Na3VH6 (R-3) was studied in GGA-PBEsol (remark: without LO-TO splitting), where its highest zone-center phonon equals 1611 cm-1. Ni2 Pd1 Si2 (P4/mbm) was studied in r2SCAN meta-GGA, where its resistivity at 300 K equals 19.5 μΩ cm. Au3 In1 Pd2 (P-6m2) was studied in PET-OMat-S (machine-learned potential) (remark: without LO-TO splitting), where its highest zone-center phonon equals 199 cm-1. Within r2SCAN meta-GGA, Cu2 Hg1 Se1 Si1 Te3 (Cm) (-1.2% uniaxial strain along [100]) is found to have a lattice constant a of 8.454 Å, a lattice constant b of 8.581 Å, a lattice constant c of 7.169 Å, a density of 6.409 g/cm³, a mean distance to the nearest neighbour of 2.489 Å and a shortest distance from Cu to its first shell of neighbours of 2.424 Å. Within r2SCAN+rVV10, C3 Ge1 Si1 (R-3m) (remark: without LO-TO splitting) is found to have a highest zone-center phonon of 1186 cm-1. Within v2-sregTM, SrCaAuZn (Amm2) is found to have a density of states within about 0.2 eV of the Fermi level of 0.669 states/eV per atom and a mean Fermi velocity of 4.198 10⁵ m/s. CaInAlCl6 (P312) was studied in r2SCAN+rVV10 (remark: doubtful), where its hole mass (harmonic mean over directions) equals 0.826 m_e. Within GGA-PBEsol, F6 Ge1 Hg1 (R-3) is found to have a lattice constant a of 5.193 Å, a lattice constant c of 14.19 Å, a density of 5.822 g/cm³ and a mean distance to the nearest neighbour of 1.877 Å. VTaNbC3 (Imm2) was studied in GGA-PBEsol, where its density of states within about 0.2 eV of the Fermi level equals 0.436 states/eV per atom, its shear modulus (Hill average) equals 213.9 GPa, its Young's modulus (Hill average) equals 525.5 GPa, its Drude plasma energy (mean over directions) equals 6.154 eV, its resistivity times mean free path, ρλ (mean over directions) equals 7.830 10⁻¹⁶ Ω m² and its Poisson's ratio (Hill average) equals 0.229. H4 I2 Mg1 O2 (C2/m) was studied in SevenNet-l3i5 (machine-learned potential), where its lowest optical phonon at the zone centre (negative if imaginary) equals 36.81 cm⁻¹. Within GGA-PBEsol, Cl4 O1 Os1 Tl1 (C2/m) is found to have a density of states within about 0.2 eV of the Fermi level of 0.458 states/eV per atom. Within GGA-PBEsol, Ni1 Si4 Ti1 (P4/mmm) is found to have a lowest optical phonon at the zone centre (negative if imaginary) of 214.1 cm⁻¹, a resistivity from phonons at 300 K (in the basal plane) of 16.69 μΩ cm, a resistivity from phonons at 300 K (along c) of 12.71 μΩ cm, an electron-phonon coupling constant λ of 0.247 and an electrons' mean free path at 300 K of 11.06 nm.